First-principles data

| compound | symmetry | theory | remark | result |
|---|---|---|---|---|
| tetragonal ThPt2P2 | P4/nmm | r²SCAN | - | atomic volume 17.9 A^3/atom |
| monoclinic KNiRuO4 | P2_1/m | r2SCAN+U | the magnetic order is undecided | largest local moment 1.56 Bohr magnetons; μ_0M_s 0.12 T; magnitude of the spin polarisation of the Fermi-level density of states 100 %; energy by which FM order is favored over the best competing order -118 meV per magnetic atom |